Computed values

DFT (r2SCAN) gives lithium mercury plutonium oxide (LiHgPu2O8) (No. 65) a c-axis hole mass mh,c of 0.23 m_e and a hole effective mass along a of 6.1 m_e.